Compound  Functional  Remark  Formation energy (against SiH4(g) and H2(g)) [eV]
SiH3 adsorbed on Ru(10-15)  RPBE//rev-vdW-DF2  the same calculation in rev-vdW-DF2 missed its lab check; some starts fell apart, so it may be short-lived  -1.87